{"formula": "Cd2ZnTe3", "sg": "Cc", "xc": "r²SCAN with spin–orbit coupling", "undoped electrical conductivity over relaxation time at 600 K [×10¹⁸ per Ω m s]": 6.3e-05, "undoped electrical conductivity over relaxation time at 900 K [×10¹⁸ per Ω m s]": 0.0043}